Calculations on a complex of Be substituting for Al and Ti substituting for Al in wurtzite aluminium nitride (charge -1, spin 1/2, about Cs symmetry, nucleus: N with 3 Al at 1.87 Å and 1 Ti at 2.14 Å, 2.14 Å from the atom with the most spin) with r²SCAN on HSE06 geometries (remark: in a test radical the isotropic part was over 25% off the all-electron value) yield an isotropic ¹⁴N hyperfine coupling a of -1.35 MHz and an axial ¹⁴N hyperfine coupling b (A∥ = a + 2b) of 1.07 MHz.